DFT results

Compound	Theory	Adsorption energy E_ads of the intact molecule (positive if exothermic) [eV]	Hydrogen migration barrier [eV]	E_bind (dissociative adsorption) [eV]	Energy gain upon dissociation [eV]
(CH3)2AsH on a Si–Ge dimer of Si(100) at −2% strain	PySCF (PBE0-D3)	1.56	0.649	2.68	1.11